Calculated properties

## gas-phase dissociative ionization e⁻ + GaCl(OEt) → GaCl⁺ + OEt + 2 e⁻
B2GP-PLYP-D3(BJ)//ωB97X-D3(BJ) results
remark: not checked against measurements; a structure keeps a stray imaginary mode
thermochemical threshold E_th(0 K): 11.38 eV